Calculated properties

According to r²SCAN, Rh in solid solution in Al3Sc (No. 221) (rich conditions defined by equilibrium with the elemental solids or by vacancy formation energies falling to zero, other intermetallic or compound phases disregarded) (remark: this method missed its lab check) has an equilibrium activation energy of diffusion by Al vacancies, from its most stable site (Al-rich) of 3.27 eV and an equilibrium activation energy of diffusion by Al vacancies, from its most stable site (Sc-rich) of 2.61 eV.